DFT results

tetragonal AlLa₂Y [I4̄m2] was studied in PET-MAD-S 1.6 (machine-learned potential) (remark: doubtful: the cell is unstable against strain in DFT), where its B0 equals 45 GPa.
rhombohedral VMo₂CrO₆ [R3] (under 6 GPa pressure) was studied in r²SCAN (remark: without LO-TO splitting), where its top zone-centre optical mode equals 704 cm-1.